{"formula": "hexagonal B2Hf", "case": "temperature: 600 K", "xc": "DFT (r2SCAN)", "remark": "metallic, and in good metals electrons carry most of the heat; by r2SCAN, their part is 140 W/(m K) at 300 K; the lattice part leaves out scattering by electrons, so may be too high", "lattice thermal conductivity [W/(m K)]": 39, "isotopically pure lattice thermal conductivity [W/(m K)]": 45, "lattice thermal conductivity in 100 nm grains [W/(m K)]": 22, "lattice thermal diffusivity [mm²/s]": 11, "isochoric heat capacity [MJ/(m³ K)]": 3.68, "heat capacity weighted anharmonic linewidth percent of frequency": 0.69}
{"formula": "Au3LaO12Sc4", "sg": "Im-3, No. 204", "case": "temperature: 300 K", "xc": "DFT (r2SCAN)", "lattice thermal conductivity [W/(m K)]": 16, "isotopically pure lattice thermal conductivity [W/(m K)]": 16, "lattice thermal conductivity in 100 nm grains [W/(m K)]": 7.6, "lattice thermal diffusivity [mm²/s]": 5.9, "isochoric heat capacity [MJ/(m³ K)]": 2.67, "heat capacity weighted anharmonic linewidth percent of frequency": 1.1}
{"formula": "GeO6Se2", "sg": "P21/c, No. 14", "case": "temperature: 300 K", "xc": "DFT (r2SCAN)", "lattice thermal conductivity (a) [W/(m K)]": 14, "lattice thermal conductivity (b) [W/(m K)]": 6.8, "lattice thermal conductivity (c) [W/(m K)]": 11}
{"formula": "O4VZn2", "sg": "Imma, No. 74", "case": "temperature: 300 K", "xc": "r²SCAN+U", "lattice thermal conductivity (a) [W/(m K)]": 8.6, "lattice thermal conductivity (b) [W/(m K)]": 6.2, "lattice thermal conductivity (c) [W/(m K)]": 5.8}